Within LDA, Ti2PtSe2Te4 (space group #156) (uniaxially strained by -4.5% along [11-20]) is found to have a density of states within about 0.2 eV of the Fermi energy of 0.502 states/eV per atom. W2Ag (space group #69) was studied in PBEsol, where its density of states within about 0.2 eV of the Fermi energy equals 0.700 states/eV per atom, its average Fermi velocity equals 5.175 10⁵ m/s, its orientationally averaged unscreened plasma frequency equals 6.368 eV and its product of resistivity and electron mean free path, averaged over directions equals 7.760 10⁻¹⁶ Ω m². La2MnAlO6 (space group P4/mmm) was studied in MS2 (remark: doubtful: the run may have ended in a false, metastable or unconverged electronic or spin state), where its density of states within about 0.2 eV of the Fermi energy equals 0.200 states/eV per atom, its near-E_F spin polarization equals -92.40 % and its largest atomic spin magnetic moment equals 1.789 μB. Measurements on YSb (Fm-3m) find a melting point of 2310 °C (cubic). rock-salt YSb (space group Fm-3m) was studied in PBEsol, where its density of states within about 0.2 eV of the Fermi energy equals 0.149 states/eV per atom, its m.p. equals 2219 K and its average Fermi velocity equals 7.474 10⁵ m/s. Within PBE, SnSi3CGe3 (space group #38) (uniaxially strained by +2% along [010], zero transverse strain) is found to have a density of states within about 0.2 eV of the Fermi energy of 0.260 states/eV per atom, a strain energy per atom of 3.064 meV/atom and a uniaxial normal stress (compression negative) of 2.436 GPa. Eu2HgAl (space group #225) was studied in PBEsol (remark: doubtful), where its density of states within about 0.2 eV of the Fermi energy equals 1.365 states/eV per atom and its near-E_F spin polarization equals 47.32 %. thallium gallium telluride (space group #166) was studied in SCAN, where its density of states within about 0.2 eV of the Fermi energy equals 0.221 states/eV per atom. Within rev-vdW-DF2, PbVNAs (space group #156) is found to have a density of states within about 0.2 eV of the Fermi energy of 0.536 states/eV per atom, an average Fermi velocity of 5.417 10⁵ m/s, a near-E_F spin polarization of 13.22 % and a largest atomic spin magnetic moment of 1.043 μB. A two-dimensional structure of WVS2Te2 (biaxial in-plane strain ε = +1.5%) was studied in PBEsol, where its density of states within about 0.2 eV of the Fermi energy equals 0.562 states/eV per atom, its largest atomic spin magnetic moment equals 0.001 μB, its strain energy per atom equals 5.009 meV/atom and its average in-plane stress σ_2D (+ tensile, − compressive) equals 1.789 N/m. Within r2SCAN, Ti2W3 (space group #12) is found to have a density of states within about 0.2 eV of the Fermi energy of 1.022 states/eV per atom. Within r2SCAN, iron diantimonide (space group #58) is found to have a density of states within about 0.2 eV of the Fermi energy of 0.404 states/eV per atom, a near-E_F spin polarization of -57.99 % and a largest atomic spin magnetic moment of 1.461 μB. Within r2SCAN, In (space group P6/mmm) is found to have a density of states within about 0.2 eV of the Fermi energy of 0.548 states/eV per atom, an average Fermi velocity of 13.28 10⁵ m/s, a second-order elastic constant C11 of 62.85 GPa, a second-order elastic constant C12 of 48.23 GPa, a second-order elastic constant C13 of 13.71 GPa and a second-order elastic constant C33 of 90.15 GPa. Within PBE+D3(BJ), GeSi3C3Sn (space group #8) (+1% biaxial (100) strain at constant perpendicular cell length) is found to have a density of states within about 0.2 eV of the Fermi energy of 0.097 states/eV per atom. Fe2PtNi5 (space group P4/mmm) was studied in r2SCAN, where its density of states within about 0.2 eV of the Fermi energy equals 0.595 states/eV per atom, its near-E_F spin polarization equals -55.34 % and its largest atomic spin magnetic moment equals 3.240 μB. Within optB88-vdW, TaNbS3Se (space group #156) is found to have a density of states within about 0.2 eV of the Fermi energy of 0.849 states/eV per atom. NbMoSe3Te (space group #156) (under biaxial strain of -1% in the (0001) plane) was studied in rev-vdW-DF2, where its density of states within about 0.2 eV of the Fermi energy equals 0.724 states/eV per atom, its strain energy per atom equals 2.940 meV/atom and its mean biaxial stress (tension positive) equals -1.707 GPa.